{"formula": "Ba2ZrVO6", "sg": "I4/mmm", "case": "(110) surface, ending in Ba2O2 over ZrVO4, from the bulk band edges", "xc": "r²SCAN+U", "valence band maximum below the vacuum level [eV]": 2.3}
{"formula": "Sb8Se3S9", "sg": "P-1", "case": "(001) surface, ending in Se over S, 2 Sb, 2 S and 2 S, from the bulk band edges", "xc": "r²SCAN+rVV10", "valence band maximum below the vacuum level [eV]": 5.5}